crystal & method & remark & result \\
\hline
orthorhombic CrB$_4$(101) on top of tetragonal TiAl$_3$(001) & r2SCAN+rVV10 & - & work of separation 4.12 J/m²; shortest distance across 2.22 Å; contact potential 1.03 eV \\
cubic Ca(111) on top of orthorhombic Nb$_5$B$_6$(010) & r2SCAN+rVV10 & - & work of separation 2.15 J/m²; shortest distance across 3.20 Å; contact potential -0.801 eV \\
hexagonal Ti$_5$Si$_3$(0001) on top of TiSi$_2$(010) [Fddd] & r2SCAN+rVV10 & - & work of separation 3.67 J/m²; shortest distance across 2.13 Å; contact potential -1.48 eV \\
I41/a CaZnF4(001) on I41/a SrZnF4(001) & r2SCAN+rVV10 & - & work of separation 1.38 J/m²; shortest distance across 2.35 Å; interface dipole 0.223 eV \\
cubic KMnF$_3$(110) on top of cubic GaAs(110), coincidence cell 2 & r2SCAN+rVV10 & - & work of separation 0.825 J/m²; shortest distance across 2.02 Å; interface dipole -0.540 eV \\
orthorhombic NiSb$_2$(010) on top of cubic ScSe(100) & r2SCAN+rVV10 & - & work of separation 1.19 J/m²; shortest distance across 2.87 Å; contact potential 1.65 eV \\
Pmn21 AgCd2GaS4(010) on R-3m RbErS2(0001) & r2SCAN+rVV10 & - & work of separation 0.323 J/m²; shortest distance across 3.49 Å; interface dipole 2.68 eV \\
cubic TmTl(110) on top of orthorhombic Sr$_2$Si(100) & r2SCAN+rVV10 & this method failed a lab check: work of separation & work of separation 0.935 J/m² \\
rhombohedral Bi$_4$Te$_3$(10-14) on top of rhombohedral Sb$_2$Te$_3$(0001) & r2SCAN+rVV10 & - & work of separation 0.325 J/m²; shortest distance across 3.37 Å; interface dipole -0.195 eV \\
hexagonal ThNi$_2$(10-10) on top of cubic BeTe(110) & r2SCAN+rVV10 & this method failed a lab check: work of separation & work of separation 2.26 J/m² \\
cubic GaP(110) on top of cubic ZnSe(110) & r2SCAN+rVV10 & - & work of separation 1.50 J/m²; shortest distance across 2.33 Å; interface dipole 0.0635 eV \\
P21/c MoO2(10-1) on P-6m2 NbN(10-10) & r2SCAN+rVV10 & - & work of separation 1.61 J/m²; shortest distance across 2.03 Å; contact potential -0.866 eV \\
trigonal ThCu$_2$P$_2$(0001) on top of rhombohedral Al$_2$O$_3$(0001) & r2SCAN+rVV10 & - & work of separation 0.857 J/m²; shortest distance across 2.05 Å; interface dipole -0.172 eV \\
tetragonal Pd$_4$Se(001) on top of hexagonal Ru(10-10), coincidence cell 3 & r2SCAN+rVV10 & - & work of separation 4.14 J/m²; shortest distance across 2.50 Å; contact potential -0.146 eV \\
tetragonal CsAgO(100) on top of cubic InP(110) & r2SCAN+rVV10 & - & work of separation 0.589 J/m²; shortest distance across 2.09 Å; interface dipole -2.68 eV \\
TaN(10-10) [P-6m2] on top of hexagonal PdTe(10-10) & r2SCAN+rVV10 & - & work of separation 0.456 J/m²; shortest distance across 3.18 Å; contact potential 0.585 eV \\
cubic Ag$_3$PO$_4$(100) on top of cubic BaSnO$_3$(100), coincidence cell 2 & r2SCAN+rVV10 & - & work of separation 1.54 J/m²; shortest distance across 2.11 Å; interface dipole 0.707 eV \\
cubic Na(100) on top of rhombohedral CuCrO$_2$(1-102) & r2SCAN+rVV10 & this method failed a lab check: work of separation & work of separation 0.722 J/m² \\
cubic YNi$_2$(110) on top of cubic SrTl(110) & r2SCAN+rVV10 & - & work of separation 2.13 J/m²; shortest distance across 2.51 Å; contact potential 0.878 eV \\
cubic Cu(111) on top of 4H SiC(10-10) & r2SCAN+rVV10 & this method failed a lab check: work of separation & work of separation 2.93 J/m² \\
Im-3m Nb(110) on Cmcm BaZnOS(110), fit 3 & r2SCAN+rVV10 & this method failed a lab check: work of separation & work of separation 2.90 J/m² \\
cubic Xe(111) on top of cubic Na$_2$Se(111) & r2SCAN+rVV10 & - & work of separation 0.133 J/m²; shortest distance across 3.34 Å; interface dipole -0.178 eV \\
orthorhombic Sr$_2$GeSe$_4$(010) on top of cubic CdS(110) & r2SCAN+rVV10 & - & work of separation 0.785 J/m²; shortest distance across 2.68 Å; interface dipole -1.14 eV \\
orthorhombic NiSi(001) on top of cubic Ni$_3$Si(110), coincidence cell 4 & r2SCAN+rVV10 & - & work of separation 4.54 J/m²; shortest distance across 2.21 Å; contact potential 0.140 eV \\